Computed values

amorphous InGaZnO4 generated with a cooling rate of 270 K/ps, Zn atom (bonded to 4 O at 1.91 to 2.11 Å), quenched structure 4, no defects by HSE06 on r²SCAN geometries (remark: such values missed their lab check; a learned potential made the glass) -> ⁶⁷Zn NQCC (C_Q) -26.8 MHz